At the PBE0-D3(BJ)//ωB97X-D3(BJ) level, the gas-phase dissociative electron attachment e⁻ + PdH → Pd⁻ + H (remark: not checked against measurements) shows a thermochemical threshold energy at 0 K of 1.73 eV.
According to B2GP-PLYP-D3(BJ)//ωB97X-D3(BJ), the gas-phase negative-ion formation process PbO + e⁻ → O + Pb⁻ (remark: not checked against measurements) has a thermochemical threshold energy at 0 K of 3.81 eV.
According to r²SCAN-D4//ωB97X-D3(BJ), dissociative ionization of gaseous POBr into PBr + O⁺ + 2 e⁻ by electron impact (remark: not checked against measurements) has a thermochemical threshold energy at 0 K of 20.06 eV.
At the B2GP-PLYP-D3(BJ)//ωB97X-D3(BJ) level, the gas-phase dissociative electron attachment e⁻ + imidazole → C3H3N2⁻ (SMILES C1=CN=C[N]1) + H (remark: not checked against measurements) shows a thermochemical threshold energy at 0 K of 1.48 eV.
At the ωB97M-V//ωB97X-D3(BJ) level, the gas-phase dissociative ionization e⁻ + Ga(NCO)2 → Ga(NCO) + NCO⁺ + 2 e⁻ (remark: not checked against measurements) shows a thermochemical threshold energy at 0 K of 13.61 eV.
At the r²SCAN-D4//ωB97X-D3(BJ) level, the gas-phase dissociative ionization e⁻ + Al(OMe) → Al⁺ + OCH3 + 2 e⁻ (remark: not checked against measurements) shows a thermochemical threshold energy at 0 K of 10.96 eV.
At the PBE0-D3(BJ)//ωB97X-D3(BJ) level, the dissociation of an isolated TaCl2I molecule into TaClI and Cl⁻ upon capture of a free electron (remark: not checked against measurements; a ground state's spin is unsure) shows a thermochemical threshold energy at 0 K of 1.27 eV.
According to CCSD(T)//ωB97X-D3(BJ), the gas-phase dissociative electron attachment e⁻ + Me-amd → CH3NC(CH3)NCH2 + H⁻ (parent molecule: the neutral radical of the N,N'-dimethylacetamidinato ligand) (remark: not checked against measurements) has a thermochemical threshold energy at 0 K of 0.95 eV.
At the r²SCAN-D4//ωB97X-D3(BJ) level, the electron-induced heterolytic cleavage HfF3Cl → HfF2Cl⁺ + F⁻ in the gas phase (remark: not checked against measurements) shows a thermochemical threshold energy at 0 K of 11.57 eV.
According to ωB97M-V//ωB97X-D3(BJ), the gas-phase dissociative electron attachment e⁻ + MeCN → CN + CH3⁻ (parent molecule: acetonitrile) (remark: not checked against measurements) has a thermochemical threshold energy at 0 K of 5.48 eV.
According to r²SCAN-D4//ωB97X-D3(BJ), the electron-induced heterolytic cleavage CH2F → CH2⁺ + F⁻ in the gas phase (remark: not checked against measurements) has a thermochemical threshold energy at 0 K of 12.40 eV.
At the r²SCAN-D4//ωB97X-D3(BJ) level, the gas-phase dissociative electron attachment e⁻ + MoO2(Me-amd) → MoO2⁻ + Me-amd (Me-amd: N,N'-dimethylacetamidinato) (remark: not checked against measurements) shows a thermochemical threshold energy at 0 K of 2.92 eV.
According to B2GP-PLYP-D3(BJ)//ωB97X-D3(BJ), the gas-phase ion-pair formation e⁻ + IrCp(CO)(N2) → IrCp(N2)⁻ + CO⁺ + e⁻ (remark: not checked against measurements) has a thermochemical threshold energy at 0 K of 15.58 eV.
According to ωB97M-V//ωB97X-D3(BJ), the gas-phase ion-pair formation e⁻ + InMe2(dmae) → InMe2⁻ + dmae⁺ (rearranged) + e⁻ (dmae: 2-dimethylaminoethoxo) (remark: not checked against measurements) has a thermochemical threshold energy at 0 K of 7.69 eV.
According to B2GP-PLYP-D3(BJ)//ωB97X-D3(BJ), the gas-phase dissociative ionization e⁻ + tBu-amd → CH3C(N)NC(CH3)3⁺ (rearranged) + tBu + 2 e⁻ (parent molecule: the neutral radical of the N,N'-di-tert-butylacetamidinato ligand) (remark: not checked against measurements) has a thermochemical threshold energy at 0 K of 8.44 eV.
According to PBE0-D3(BJ)//ωB97X-D3(BJ), the gas-phase dissociative electron attachment e⁻ + InCl(OtBu) → In(OtBu)⁻ + Cl (remark: not checked against measurements) has a thermochemical threshold energy at 0 K of 1.89 eV.
According to r²SCAN-D4//ωB97X-D3(BJ), the electron-induced heterolytic cleavage GeOBr → GeO⁺ + Br⁻ in the gas phase (remark: not checked against measurements) has a thermochemical threshold energy at 0 K of 8.78 eV.
At the r²SCAN-D4//ωB97X-D3(BJ) level, dissociative ionization of gaseous SiBr3I into SiBr3 + I⁺ + 2 e⁻ by electron impact (remark: not checked against measurements) shows a thermochemical threshold energy at 0 K of 13.20 eV.
At the PBE0-D3(BJ)//ωB97X-D3(BJ) level, the gas-phase dissociative ionization e⁻ + SbH2(SMe) → SbH2 + SMe⁺ + 2 e⁻ (remark: not checked against measurements) shows a thermochemical threshold energy at 0 K of 11.47 eV.
According to ωB97M-V//ωB97X-D3(BJ), the gas-phase dissociative ionization e⁻ + RhCp(SMe2) → Rh(SMe2)⁺ + Cp + 2 e⁻ (remark: not checked against measurements; a ground state's spin is unsure) has a thermochemical threshold energy at 0 K of 9.24 eV.
According to r²SCAN-D4//ωB97X-D3(BJ), dissociative electron ionisation of an isolated CHFBr2 molecule into CHFBr⁺, atomic bromine and 2 outgoing electrons has a thermochemical threshold energy at 0 K of 11.06 eV.
At the B2GP-PLYP-D3(BJ)//ωB97X-D3(BJ) level, the dissociation of an isolated LaCl3(OH2) molecule into LaCl2(OH2) and Cl⁻ upon capture of a free electron (remark: not checked against measurements) shows a thermochemical threshold energy at 0 K of 2.02 eV.
At the B2GP-PLYP-D3(BJ)//ωB97X-D3(BJ) level, the gas-phase dissociative ionization e⁻ + InH3(OH2) → InH3 + H2O⁺ + 2 e⁻ (remark: not checked against measurements) shows a thermochemical threshold energy at 0 K of 12.90 eV.
At the PBE0-D3(BJ)//ωB97X-D3(BJ) level, the gas-phase ion-pair formation e⁻ + Ta(OH)3 → Ta(OH)2⁺ + OH⁻ + e⁻ (remark: not checked against measurements; a ground state's spin is unsure) shows a thermochemical threshold energy at 0 K of 10.45 eV.
At the ωB97M-V//ωB97X-D3(BJ) level, the electron-induced heterolytic cleavage RuCl2Br2 → RuClBr2⁺ + Cl⁻ in the gas phase (remark: not checked against measurements; a ground state's spin is unsure) shows a thermochemical threshold energy at 0 K of 8.26 eV.
At the CCSD(T)//ωB97X-D3(BJ) level, the gas-phase dissociative electron attachment e⁻ + GaH2(NMe3) → GaH2⁻ + NMe3 (remark: not checked against measurements) shows a thermochemical threshold energy at 0 K of -0.18 eV.
According to B2GP-PLYP-D3(BJ)//ωB97X-D3(BJ), the gas-phase dissociative ionization e⁻ + HfCl3(NiPr2) → HfCl2(NiPr2)⁺ (rearranged) + Cl + 2 e⁻ (remark: not checked against measurements) has a thermochemical threshold energy at 0 K of 11.49 eV.
According to r²SCAN-D4//ωB97X-D3(BJ), the gas-phase dissociative ionization e⁻ + Ti(vinyl)4 → Ti(vinyl)3 + C2H3⁺ + 2 e⁻ (remark: not checked against measurements) has a thermochemical threshold energy at 0 K of 11.30 eV.
At the B2GP-PLYP-D3(BJ)//ωB97X-D3(BJ) level, the gas-phase dissociative ionization e⁻ + BMe2(NEtMe) → BMe(NEtMe) + CH3⁺ + 2 e⁻ (remark: not checked against measurements) shows a thermochemical threshold energy at 0 K of 14.02 eV.
At the PBE0-D3(BJ)//ωB97X-D3(BJ) level, the gas-phase dissociative ionization e⁻ + acac → CH3C(O)CHCO + CH3⁺ + 2 e⁻ (parent molecule: the neutral radical of the acetylacetonato ligand) (remark: not checked against measurements) shows a thermochemical threshold energy at 0 K of 11.28 eV.
At the PBE0-D3(BJ)//ωB97X-D3(BJ) level, the gas-phase ion-pair formation e⁻ + MgF(NH2) → Mg(NH2)⁺ + F⁻ + e⁻ (remark: not checked against measurements) shows a thermochemical threshold energy at 0 K of 9.81 eV.
According to PBE0-D3(BJ)//ωB97X-D3(BJ), fragmentation of a free SnO molecule into Sn⁺ + O⁻ by inelastic electron scattering (remark: not checked against measurements) has a thermochemical threshold energy at 0 K of 10.93 eV.